First-principles data

r2SCAN predicts that Ag₄SiGeS₆ in P1, #1 (-1% uniaxial strain along [100]) has a first-shell S bond distance (max.) of 2.619 Å and an average transverse strain of 0.350 %. PET-OMAD-S (machine-learned potential) predicts that ZnRhSi2 in P4/nmm has a G_H of 22.01 GPa, an E_VRH of 62.73 GPa, a C11 of 143.6 GPa, a C12 of 142.0 GPa, a C13 of 102.6 GPa and a C33 of 306.2 GPa. rMGGAC gives C₂H₆Zn in P2₁/c, #14 (at 1 GPa) a m_e* of 1.01 m_e. HSE06 gives K₂SI₃Br₃ in Fmm2, #42 a m_e* of 0.30 m_e. PBEsol gives Pb₂Cd₂SSe₃ in P3m1, #156 an atomic volume of 31.7 Å³ per atom. MACE-MPA-0 (machine-learned potential) gives Hf₅Sb₄ in I4/m, #87 an E_form of -0.47 eV/atom. PBEsol predicts that akimotoite (MgSiO₃) (-4.5% uniaxial strain along [1-100], other dimensions held) has a hole conductivity effective mass (directional harmonic mean) of 1.435 m_e, a strain energy per atom of 27.09 meV atom⁻¹ and a uniaxial stress (+ tensile, − compressive) of -22.04 GPa. PBEsol gives Ru3Zn in Imm2 a density of 11.39 g/cm3, a mean nearest-neighbour distance of 2.580 Å, a unit cell dimension a of 2.703 Å, a lattice parameter b of 8.648 Å, a cell length c of 4.597 Å and a mean distance between the ruthenium site and the 12 closest atoms of 2.666 Å. MS0 predicts that Mn₇Pd₉ in I4/mmm, #139 has a magnetic moment of 0.27 μB/atom. HSE12s+SOC predicts that Mo₂Re₂S₇Se in P3m1, #156 has a N(E) within ~0.4 eV of E_F of 0.308 states/eV per atom. vdW-DF3-opt1 predicts that NbW₂Ge₂Si₄ in Fmm2, #42 has an E_form of -0.26 eV/atom. rVV10 gives C2H9N4O4P in Cc (at 2 GPa) (remark: doubtful) a hole conductivity effective mass (directional harmonic mean) of 4.231 m_e. PET-OMat-S (machine-learned potential) predicts that Cr₂Mn₃Al in P4/mmm, #123 (at 7.5 GPa) has an atomic volume of 11.1 Å³ per atom. SevenNet-0+D3(BJ) (machine-learned potential) predicts that NaLi3O4 in P1 (P1 order) has an incompressibility of 60 GPa. PET-MAD-S 1.6 (machine-learned potential) gives In2Ga2N3As in Pm a lowest q = 0 optical phonon frequency ν_opt (minus sign if imaginary) of 61.74 cm-1. HSE06 gives Ba₃LiMg₄ in P4/mmm, #123 a N(E) within ~0.2 eV of E_F of 0.658 states/eV per atom.